Calculated properties

formula	space group	system	method	remark	CBM effective mass [mₑ]
Pb3SSe2	P2_1/m	-	WC	doubtful: the gap is so narrow that the bands may be inverted	0.11
Pb2Sn2S3Te	Amm2	-	rVV10	doubtful: the gap is so narrow that the bands may be inverted	0.31
Ba2SI2	C2/m	-	rVV10	doubtful	0.78
Ba5SrTa2N6	Amm2	-	LAK	-	0.51
SnSi3Se8	C2	-	DFT (LDA)	-	0.36
BaAl2Po4	I422	-	DFT (LDA)	-	0.22
Ag4Cd2SiGeS8	Pm	-	DFT (r2SCAN)	-	0.20
Hg2Zn3Te5	R3m	-	r²SCAN+D3(BJ)	-	0.05
CaMg3Ti4O12	Pm	-	DFT (r2SCAN)	doubtful	1.19
CaMgAgGaSe4	I-4	-	optB88-vdW	-	0.17
Zr2Pt3Se10	C2/m	-	DFT (LDA)	doubtful	0.55
RbCl2F	P4/mmm	-	r²SCAN+rVV10	-	0.53
Li2PbGeS3Se	Cm	-	DFT (r2SCAN)	-	0.38
Lu2SnTe	I-42d	-	OFR2	-	0.91
CdZn4Se2Te3	R3m	-	DFT (r2SCAN)	-	0.11
4H-cadmium(II) bromide	-	isolated sheet, N = 2 layers	r²SCAN+D3(BJ)	-	0.33